DFT results

[transition-state theory on rev-vdW-DF2//r2SCAN+rVV10] amorphous HfO2 with 6.7 OH/nm², reaction C2H3O2* + H2O → AcOH + OH* at a full inhibitor layer of acetic acid (bound by AcOH + OH* → C2H3O2* + H2O; 6.7 per nm²), 1.19 nm² cell, gas at 10 Pa (remark: r2SCAN+rVV10 missed its lab check on layers' densities and losses; one patch of a glass that a learned potential made; with estimated vibrations): Arrhenius activation energy of desorption of the gaseous product (250 °C) = 0.55 eV, log10 of the rate constant of desorption of the gaseous product in s⁻¹ (250 °C) = 11.8